Task: estimate the PET-OMAD-S (machine-learned potential) result for InAuSb2 (P3m1).
Answer: elastic stiffness constant C11 44.23 GPa, elastic stiffness constant C12 47.08 GPa, elastic stiffness constant C13 51.28 GPa, elastic stiffness constant C33 83.15 GPa and elastic stiffness constant C44 6.36 GPa

Q: What does r2SCAN give for Nb3Si (Pm-3m) (remark: doubtful: the cell is unstable against strain in DFT)?
A: The elastic stiffness constant C11 is 106.9 GPa, the elastic stiffness constant C12 is 223.9 GPa and the elastic stiffness constant C44 is 76.95 GPa.

Q: What does PBE give for TiCo2Bi (Fm-3m) (remark: doubtful: the cell is unstable against strain in DFT)?
A: The elastic stiffness constant C11 is 42.79 GPa, the elastic stiffness constant C12 is 162.8 GPa and the elastic stiffness constant C44 is 14.38 GPa.

Task: estimate the PBE result for Ni (nickel).
Answer: elastic stiffness constant C11 273.8 GPa, elastic stiffness constant C12 155.3 GPa, elastic stiffness constant C44 130.0 GPa, Poisson's ratio (Hill) 0.291, polycrystalline P-wave velocity 6.030 km s⁻¹ and shear sound speed (polycrystalline) 3.276 km s⁻¹
Experimentally, Ni (Fm-3m) has a C11 of 245 GPa (single crystal, 300 K), a C12 of 150 GPa (rounded values), a C44 of 125 GPa (single crystal, 300 K), a Poisson's ratio of 0.31 (fcc), a longitudinal speed of sound of 5700 m/s, or 5.7 km/s (293 K) and a transverse speed of sound of 2.96 km/s (polycrystal, 293 K).

Q: What does PET-OMat-S (machine-learned potential) give for Li2CuBi (Fm-3m)?
A: The elastic stiffness constant C11 is 25.69 GPa, the elastic stiffness constant C12 is 47.12 GPa and the elastic stiffness constant C44 is 34.24 GPa.

Task: estimate the SevenNet-0 (machine-learned potential) result for AlB2 (aluminum diboride) (P6/mmm).
Answer: elastic stiffness constant C11 390.7 GPa, elastic stiffness constant C12 177.8 GPa, elastic stiffness constant C13 44.93 GPa, elastic stiffness constant C33 318.4 GPa and elastic stiffness constant C44 -14.26 GPa

Q: What does PET-OMat-S (machine-learned potential) give for Ba2AlPSe6 (P4/mmm)?
A: The elastic stiffness constant C11 is 91.73 GPa, the elastic stiffness constant C12 is 31.62 GPa, the elastic stiffness constant C13 is 32.19 GPa, the elastic stiffness constant C33 is 82.55 GPa and the elastic stiffness constant C44 is -5.64 GPa.

Task: estimate the MACE-MPA-0 (machine-learned potential) result for Mg2SnZn2O5 (R3m).
Answer: elastic stiffness constant C11 87.85 GPa, elastic stiffness constant C12 142.9 GPa, elastic stiffness constant C13 50.65 GPa, elastic stiffness constant C33 197.2 GPa and elastic stiffness constant C44 -146.3 GPa

Q: What does SevenNet-0 (machine-learned potential) give for Li2NbOsS6 (R3)?
A: The elastic stiffness constant C11 is 51.24 GPa, the elastic stiffness constant C12 is 17.53 GPa, the elastic stiffness constant C13 is 5.60 GPa, the elastic stiffness constant C33 is 36.14 GPa and the elastic stiffness constant C44 is -10.46 GPa.

Q: What does PET-MAD-S 1.6+D3(BJ) (machine-learned potential) give for Na4SrSe2F2 (P4/mmm)?
A: The elastic stiffness constant C11 is 66.10 GPa, the elastic stiffness constant C12 is 19.59 GPa, the elastic stiffness constant C13 is 1.75 GPa, the elastic stiffness constant C33 is 12.06 GPa and the elastic stiffness constant C44 is -7.53 GPa.

Q: What does MACE-MPA-0 (machine-learned potential) give for AgIn (Pm-3m)?
A: The elastic stiffness constant C11 is 44.82 GPa, the elastic stiffness constant C12 is 50.60 GPa and the elastic stiffness constant C44 is 8.54 GPa.

Q: What does MACE-MPA-0 (machine-learned potential) give for RuSi2 (Fm-3m) (in the unit cell of NiSi2)?
A: The elastic stiffness constant C11 is 186.6 GPa, the elastic stiffness constant C12 is 269.0 GPa and the elastic stiffness constant C44 is 0.40 GPa.